Within r2SCAN ΔSCF on r2SCAN+rVV10 geometries, an O atom (in C4H10GaO3; bonded to 2 O) of the adsorbed product of the step O-GaEt2* + O3 → O-GaEt(CH2CH2-OOOH)* (earlier: GaEt3 binds at O-H and loses Et as C2H6) on (101) face of alpha-cristobalite SiO$_{2}$ carrying 4.9 hydroxyls per square nanometre as single silanols (coverage 0.61 per nm²) (remark: not checked against measurements; the product may have lower forms) is found to have an initial-state part of the O 1s shift (relative to O bonded to 2 O in gaseous O3) of -4.63 eV.
A surface O atom (bonded to H, and to C of the adsorbate; 1.3 Å above the adsorbate-free surface's top heavy atom) beside reacted CF2 (split into CHFO (with OH from the slab, on Zr) and F (on Zr)) on hydroxylated monoclinic ZrO2(-111), with 4.5 bridging OH per nm² (coverage 0.75 per nm²) was studied in r2SCAN ΔSCF on r2SCAN+rVV10 geometries (remark: its lab check passed, but had no case like this; other products may be lower), where its O 1s BE shift from the substrate line (initial-state part only) equals 4.19 eV.